Cu4Ru2NiAl9 (P4mm)
functional: BEEF-vdW
calculated electronic band gap: 0.0 eV

C12H10Cl2ZnN2O4 (P-1)
functional: HSE06+D3(BJ)
calculated electronic band gap: 3.7 eV

Ge2Si11C (Imm2), in the unit cell of Sn2Si11C
functional: PBEsol
mean density of states in a window of roughly ±0.4 eV centred on EF: 0.077 states/eV per atom

TaSi6CGe6 (Cm)
functional: PET-OMAD-S (machine-learned potential)
atomic volume: 20 Å³ per atom

PbMg2ZnTe4 (Pmm2)
functional: GLLB-SC
hole eff. mass (directional harmonic avg.): 0.569 m0

CoF3 (Pm-3m)
functional: PBEsol
mean density of states in a window of roughly ±0.2 eV centred on EF: 1.091 states/eV per atom
⟨vF⟩: 2.032 10⁵ m/s
spin polarization ratio near the Fermi energy: -73.32 %
shear modulus (VRH average): 49.71 GPa
Young's modulus (Voigt–Reuss–Hill average): 125.5 GPa
c11: 219.5 GPa

TiW5Al2 (P-4m2)
functional: SevenNet-l3i5 (machine-learned potential)
lowest ω_opt(Γ) (< 0 if imaginary): 87.46 cm⁻¹

Ti2Au2AlTl (P-4m2)
functional: PET-OMat-S (machine-learned potential)
lowest ω_opt(Γ) (< 0 if imaginary): 74.52 cm⁻¹

C44H34N2S6 (P-1)
functional: rVV10
shear modulus (VRH average): 4.19 GPa
Young's modulus (Voigt–Reuss–Hill average): 11.15 GPa
νH: 0.329

Pd20AgAu3 (I4/mmm), [110] axis strained uniaxially by +2.4%
functional: r2SCAN
mean density of states in a window of roughly ±0.4 eV centred on EF: 1.394 states/eV per atom
strain-induced change in total energy: 1.568 meV/atom
applied uniaxial stress (σ > 0 for tension): 1.432 GPa

Zr2Ni12Si7 (P-3)
functional: r²SCAN+rVV10
calculated electronic band gap: 0.0 eV

AuCuF6 (R-3)
functional: PBEsol+DMFT
largest long-lived d-shell local moment in the paramagnetic state: 0.374 μB
maximum equal-time d-shell moment: 0.984 μB

Sn2Ta2O7 (C2/m), biaxial ε∥ = +2%, (001) plane
functional: PBEsol
calculated lowest direct band-gap energy E_dir: 1.862 eV

Co2Ag2Ir3 (Cm), +1.6% biaxial strain in the (001) plane
functional: HSE06
remark: doubtful: it relaxed to a cell whose proportions differ from the given one's by over 8%
atomic volume: 15 Å³ per atom

CaSn2Bi2 (P63/mmc)
functional: r2SCAN
enthalpy of formation: -0.2 eV per atom

Hf2SnS5Te (P3m1)
functional: LDA
remark: doubtful: it includes the strain energy of another functional's geometry
enthalpy of formation: -1.1 eV per atom

CdAl4P4S (R3m)
functional: HSE06
enthalpy of formation: -0.7 eV per atom

VRhCoPt (Pmmm)
functional: PBEsol
enthalpy of formation: -0.4 eV per atom

Pb2LiCuS2F2 (P-4m2), -3.6% biaxial (001) strain at constant perpendicular cell length
functional: PBEsol
remark: doubtful
me*: 0.47 m0

Rb2Cu2STe (Amm2), +1.5% uniaxial strain along [010]
functional: PBEsol
strain-induced change in total energy: 0.188 meV/atom
applied uniaxial stress (σ > 0 for tension): 0.276 GPa

Ag6CdIn (P4/mmm)
functional: HSE06
remark: doubtful: the cells may differ in a second way, such as a distortion that only some of them made, so their differences needn't come from the stated change; without LO-TO splitting
top zone-centre optical mode: 146 cm⁻¹

Zr6MnAu (Pmmm)
functional: WC
mean density of states in a window of roughly ±0.4 eV centred on EF: 1.084 states/eV per atom

V4Fe7RhSi4 (P-43m)
functional: r2SCAN
remark: doubtful
mean density of states in a window of roughly ±0.4 eV centred on EF: 0.673 states/eV per atom
spin polarization ratio near the Fermi energy: 51.22 %
highest spin magnetic moment among all atomic sites: 1.160 μB

PbMoF6 (P312)
functional: OFR2
highest spin magnetic moment among all atomic sites: 1.676 μB

Sr2SnO2S2 (C2/m)
functional: PBEsol
calculated electronic band gap: 2.3 eV

Ir3B2 (Imma), [001] axis strained uniaxially by -1.5%
functional: MACE-MPA-0 (machine-learned potential)
atomic volume: 12 Å³ per atom

ordered BeSn0.5Ge0.5P0.5As1.5 (P1), at 1 GPa
functional: r2SCAN
me*: 0.32 m0

Mn2N (dimanganese nitride) (P42/mnm)
functional: r2SCAN
total magnetic moment per atom: 1.9 Bohr magnetons per atom

AgNi8CuSn2 (P3m1)
functional: AM05
remark: doubtful: it includes the strain energy of another functional's geometry
enthalpy of formation: 0.0 eV per atom

Ni2AgAl3 (P3m1)
functional: EAM (force field)
remark: doubtful: it relaxed to a cell whose proportions differ from the given one's by over 8%; without LO-TO splitting
top zone-centre optical mode: 295 cm⁻¹

ordered ZnSn0.5Ge0.5N2 (Pmn21)
functional: HSE06
calculated electronic band gap: 2.0 eV

Co3Rh5 (P4/mmm), on the lattice of Co3Pt5
functional: PBEsol
mean NN distance: 2.630 Å
mean distance d_avg of the 12 nearest atoms from the Rh site: 2.682 Å